DFT results

With PET-OMat-S (machine-learned potential), we obtain for a neutral O interstitial in CuO (P42/mmc) (32-atom cell, Cu-rich) an energy of formation of 2.8 eV. Calculations on a neutral W vacancy (V_W) in tungsten molybdenum nitride (WMoN2) (P-6m2) (36-atom supercell) with r2SCAN meta-GGA yield a mean radial shift ⟨Δr⟩ of the defect's first neighbours (negative if inward) of 0.080 Å and a maximum displacement of a host atom from its unrelaxed position of 0.141 Å. Calculations on Al3GaSb2As2 (Fmm2) with PET-OMat-S (machine-learned potential) yield a cell volume per atom of 27 Å3/atom. With PET-MAD-S 1.6+D3(BJ) (machine-learned potential), we obtain for Ag4Mg2Ge2Te5S3 (P1) a Voigt–Reuss–Hill shear modulus of 12.34 GPa, a Young's modulus (Voigt–Reuss–Hill average) of 33.31 GPa, a maximum phonon frequency at Γ (simulation cell) of 355.0 cm-1 and a formation energy referenced to the Ama2 phases of Ag2MgGeS4 and Ag2MgGeTe4 of 25.11 meV atom⁻¹.